{"formula": "triclinic Li11Nb12O36", "sg": "P1", "xc": "r2SCAN", "formation energy [eV/atom]": -2.75}
{"formula": "tetragonal Cr3SiV2", "sg": "P42/mmc", "xc": "r2SCAN", "formation energy [eV/atom]": -0.15}
{"formula": "rhombohedral Co2IrSn", "sg": "R-3m", "xc": "r2SCAN", "formation energy [eV/atom]": -0.08}
{"formula": "Ni3HfO5", "sg": "Pmn21", "xc": "r2SCAN+U", "formation energy [eV/atom]": -1.87}
{"formula": "cubic Hf3Ni8Zn5", "sg": "Pm-3m", "xc": "PBEsol", "formation energy [eV/atom]": -0.38}
{"formula": "CeCuCl6", "sg": "P2/c", "xc": "r2SCAN+U", "formation energy [eV/atom]": -1.52}
{"formula": "Al2Si", "sg": "P-3m1", "xc": "r2SCAN", "formation energy [eV/atom]": 0.21}
{"formula": "tetragonal AlCu2GeMn4", "sg": "I4mm", "xc": "r2SCAN", "formation energy [eV/atom]": -0.13}
{"formula": "NiO", "sg": "P63/mmc", "expt.": "NiO (Fm-3m): formation enthalpy -57.5 kcal/mol (298 K)", "xc": "r2SCAN+U", "formation energy [eV/atom]": -1.19}
{"formula": "Co2Au2Se5", "sg": "P2/m", "xc": "r2SCAN+rVV10", "formation energy [eV/atom]": -0.19}
{"formula": "rhombohedral KLaO6VW", "sg": "R-3", "xc": "HSE06", "formation energy [eV/atom]": -2.68}
{"formula": "monoclinic CuSnV2", "sg": "C2/m", "xc": "r2SCAN", "formation energy [eV/atom]": -0.07}
{"formula": "orthorhombic BBeH5", "sg": "I212121", "xc": "r2SCAN", "formation energy [eV/atom]": -0.10}
{"formula": "orthorhombic NiO4Sr3", "sg": "Pmmm", "xc": "r2SCAN", "formation energy [eV/atom]": -2.54}
{"formula": "NaBa2BiO", "sg": "P4/mmm", "xc": "r2SCAN+rVV10", "formation energy [eV/atom]": -1.70}
{"formula": "monoclinic HfSbSe6Si", "sg": "Cm", "xc": "r2SCAN+rVV10", "formation energy [eV/atom]": -0.70}
{"formula": "In2SbSe5", "sg": "Cmmm", "xc": "r2SCAN+rVV10", "formation energy [eV/atom]": -0.40}
{"formula": "Cu4HfO4", "sg": "P21", "xc": "r2SCAN", "formation energy [eV/atom]": -1.52}
{"formula": "cubic Ir2RhS4", "sg": "Fd-3m", "xc": "r2SCAN", "formation energy [eV/atom]": -0.44}
{"formula": "trigonal FeIn4Si5", "sg": "P3m1", "xc": "r2SCAN", "formation energy [eV/atom]": -0.03}
{"formula": "Mn(O2)(SO4)·4H2O", "sg": "C2/c", "xc": "r2SCAN+U+rVV10", "formation energy [eV/atom]": -1.18}
{"formula": "rhombohedral GeSb2Zn", "sg": "R3m", "xc": "r2SCAN+rVV10", "formation energy [eV/atom]": 0.03}
{"formula": "cubic SiV", "sg": "P213", "xc": "r2SCAN", "formation energy [eV/atom]": -0.45}
{"formula": "InGaO2", "sg": "I-4m2", "xc": "r2SCAN", "formation energy [eV/atom]": -1.48}
{"formula": "tetragonal BaNiO2", "sg": "P4/nmm", "xc": "r2SCAN+U", "formation energy [eV/atom]": -2.02}
{"formula": "tetragonal BaC2", "sg": "I4/mmm", "expt.": "formation enthalpy -18 kcal/mol, or -0.26 eV/atom (298 K)", "xc": "r2SCAN+rVV10", "formation energy [eV/atom]": -0.08}
{"formula": "orthorhombic Ag2CoGe2Te5", "sg": "Pmma", "xc": "r2SCAN+rVV10", "formation energy [eV/atom]": 0.06}
{"formula": "tetragonal InMoN2", "sg": "P42/mmc", "xc": "r2SCAN", "formation energy [eV/atom]": -0.03}
{"formula": "monoclinic BeCd6Cr16NiS32", "sg": "Cm", "xc": "r2SCAN", "formation energy [eV/atom]": -0.99}
{"formula": "Fe2NiGa4", "sg": "I4/mmm", "xc": "r2SCAN", "formation energy [eV/atom]": -0.15}
{"formula": "monoclinic AlLaO3", "sg": "C2/c", "expt.": "AlLaO3 (perovskite, R-3c): formation enthalpy -3.7345 eV/atom (298 K)", "xc": "r2SCANh", "formation energy [eV/atom]": -3.51}
{"formula": "Sc2O2Se", "sg": "P-3m1", "xc": "r2SCAN+rVV10", "formation energy [eV/atom]": -3.27}